{"formula": "Ba2LaZrO6", "sg": "C2/m, No. 12", "case": "at 4 GPa", "xc": "PET-MAD-S 1.6 (machine-learned potential)", "lowest q = 0 optical phonon frequency ν_opt (minus sign if imaginary) [cm⁻¹]": 71.06}
{"formula": "ordered SnSe0.8Te0.2", "sg": "I4/mmm, No. 139", "xc": "PET-MAD-S 1.6 (machine-learned potential)", "lowest q = 0 optical phonon frequency ν_opt (minus sign if imaginary) [cm⁻¹]": -58.21}
{"formula": "MgY3O", "sg": "Pm-3m, No. 221", "case": "on the lattice of MgSc3O", "xc": "LDA", "lowest q = 0 optical phonon frequency ν_opt (minus sign if imaginary) [cm⁻¹]": 134.5}
{"formula": "CaLaIr2", "sg": "Fm-3m, No. 225", "xc": "SevenNet-0 (machine-learned potential)", "lowest q = 0 optical phonon frequency ν_opt (minus sign if imaginary) [cm⁻¹]": 38.84}